| compound | space group | system | method | remark | result |
|---|---|---|---|---|---|
| HfZrO₄ (HZO) | Pc | C replacing O next to Sc replacing Hf, polar orthorhombic phase, Hf and Zr in alternate (001) planes, charge +2, spin 1/2, on the O site with 1 Hf and 2 Zr at a mean 2.11 Å, about C1 symmetry, nucleus: Sc with 6 O at 2.04 to 2.17 Å and 1 C at 2.26 Å, part of the defect, 2.26 Å from the atom with the most spin | HSE | - | net spin on the atom (in its Voronoi cell) 0.081 electrons; net s spin on the atom (in its PAW sphere) 0.002 electrons; net p spin on the atom (in its PAW sphere) 0.012 electrons; net d spin on the atom (in its PAW sphere) 0.072 electrons |
| monoclinic HfO2 | P21/c | La on Hf's site next to W on Hf's site, charge -2, spin 3/2, about C1 symmetry, nucleus: Hf with 7 O at 2.06 to 2.19 Å, 3.2 Å from the atom with the most spin | PBEsol on HSE06 geometries | - | net spin on the atom (in its Voronoi cell) 0.015 electrons |
| 4H-silicon carbide | - | Al replacing Si next to antisite Si on the C sublattice, 4H polytype, charge 0, spin 1/2, on the quasi-cubic site of C and the quasi-cubic site of Si, about C3v symmetry, nucleus: Si with 3 Si at 2.16 to 2.17 Å and 1 Al at 2.36 Å, part of the defect and with the most spin | HSE | - | net spin on the atom (in its Voronoi cell) 0.411 electrons; net s spin on the atom (in its PAW sphere) 0.019 electrons; net p spin on the atom (in its PAW sphere) 0.193 electrons; net d spin on the atom (in its PAW sphere) 0.002 electrons |
| Si (silicon) | - | substitutional Al next to substitutional Au, charge 0, spin 1, about C3v symmetry, nucleus: Si with 3 Si at 2.34 to 2.36 Å and 1 Au at 2.42 Å, 2.42 Å from the atom with the most spin, mean of 3 alike | HSE | the ground state is unsure | net spin on the atom (in its Voronoi cell) 0.246 electrons; net s spin on the atom (in its PAW sphere) 0.009 electrons; net p spin on the atom (in its PAW sphere) 0.093 electrons; net d spin on the atom (in its PAW sphere) 0.004 electrons |